Computed values

Calculations on free carriers (electrons) in ZrTe$_{5}$ (No. 8) with r2SCAN + spin-orbit coupling (remark: The undoped crystal's own electrons and holes change the coefficient by 10 μV/K or more up to 10¹⁸ per cm³ at 300 K, up to 10¹⁹ at 600 K and up to 10²⁰ at 900 K, and the second set's often at heavier doping and lower temperature too. Those values, of which some even have their sign reversed, hang on the gap, and on giving electrons and holes the same relaxation time. r2SCAN usually makes a gap too narrow. HSE06 gives these bands a gap of 0.29 eV) yield a Seebeck coefficient S at T = 900 K and doping concentration 1e+18 cm⁻³ of 3 μV/K, a Seebeck coefficient S at T = 900 K and doping concentration 1e+19 cm⁻³ of -43 μV/K, a Seebeck coefficient S at T = 900 K and doping concentration 1e+20 cm⁻³ of -215 μV/K and a Seebeck coefficient S at T = 900 K and doping concentration 1e+21 cm⁻³ of -114 μV/K.
Calculations on holes in Zn2GaAsO6 (C2/c) with r2SCAN + spin-orbit coupling yield a Seebeck coefficient S at T = 300 K and doping concentration 1e+18 cm⁻³ of 780 μV/K, a Seebeck coefficient S at T = 300 K and doping concentration 1e+19 cm⁻³ of 581 μV/K, a Seebeck coefficient S at T = 300 K and doping concentration 1e+20 cm⁻³ of 383 μV/K and a Seebeck coefficient S at T = 300 K and doping concentration 1e+21 cm⁻³ of 187 μV/K.